First-principles data

compound & symmetry & case & method & remark & formation energy [eV] \\
\hline
NaSrRhF₆ & P312 & neutral F vacancy (V_F), 27-atom supercell, elemental reference states & PBEsol & - & 4.4 \\
hexagonal CrTiAs & P$\bar{6}$2m, no. 189 & neutral point defect $\mathrm{As_{Ti}}$, 27-atom cell, from the pure elements & PBEsol & - & 3.2 \\
tetragonal Rh$_5$Sc$_2$P$_2$ & P4/mmm, no. 123 & neutral point defect $\mathrm{V_{P}}$, 36-atom cell, from the pure elements & PET-OMat-S (machine-learned potential) & - & 2.9 \\
monoclinic Zn$_6$Fe$_6$Hf & C2/m, no. 12 & neutral point defect $\mathrm{V_{Zn}}$ (site 3 of 3), 26-atom cell, from the pure elements & HSE06 & doubtful: it includes the strain energy of another functional's geometry & 1.2 \\
BaCuBiTe3 & P-1 & neutral Cu-on-Bi antisite, 36-atom cell, from the pure elements & rMS-RPBEl & doubtful: it includes the strain energy of another functional's geometry & 1.2 \\
MgZn7S7Se & P3m1 & neutral S vacancy (site 7 of 7), 48-atom cell, from the pure elements & PBEsol+D3(BJ) & doubtful: it includes the strain energy of another functional's geometry & 4.4 \\
rhombohedral Sc$_8$As$_3$Te$_3$Se & R$\bar{3}$m, no. 166 & neutral point defect $\mathrm{Te_{i}}$, 30-atom cell, from the pure elements & PBEsol & - & -3.3 \\
Fe4CoPdNi2 & Pm & neutral Ni vacancy (site 4 of 4), 48-atom cell, from the pure elements & SevenNet-l3i5 (machine-learned potential) & - & 1.1 \\